PBE gives TiNbO4 in I-4m2 a volume of 12.6 Å³/atom.